DFT results

Compound; Space group; Functional; DOS at E_F [per eV per atom]
C3PTi4; P63/mmc, hexagonal; r²SCAN; 0.31
titanium tantalum silicide (TiTa2Si2); P4/mbm, tetragonal; r²SCAN; 0.23
francium manganese chloride (Fr3Mn2Cl8); C2/m, monoclinic; r²SCAN+U+rVV10; 0.46
AsCu4P2Sr; P4/mmm, tetragonal; r²SCAN; 0.30
La3Co3Al; Cmcm; r²SCAN; 0.64
La4Rh2Au5 intermetallic; P2/m, monoclinic; r²SCAN; 0.45
Ca3Pt3Al; Cmcm; r²SCAN; 0.39
La4Ag3In; R-3m; r²SCAN; 0.86
mercury tantalum sulfide (HgTaS2); R-3m, rhombohedral; r²SCAN+rVV10; 0.41
Ag3Au6Zn intermetallic; P21/m, monoclinic; r²SCAN; 0.28
Ba3Zn4Sn2 intermetallic; C2/m, monoclinic; r²SCAN; 0.43
Sc4Co3Pd intermetallic; P4/mmm, tetragonal; r²SCAN; 0.36